crystal & case & method & remark & energy of the final state relative to the initial state [eV] \\
\hline
regular Al–O bond near the Al$_{2}$O$_{3}$/cation-terminated In$_{0.5}$Ga$_{0.5}$As(001) interface & 1.3 Å into the amorphous Al2O3 from interface 1, the upper cation-terminated (001) face of In0.5Ga0.5As against Al2O3, total charge 0, reaction: among the atoms of Al-O + HCl, a step that breaks In-Cl, O-Al, Al-O and O-H and forms As-In, O-H, Al-O and Al-Cl & HISS & one path at one site in one model; an end point may not be fully relaxed; not checked against measurements & 1.58 \\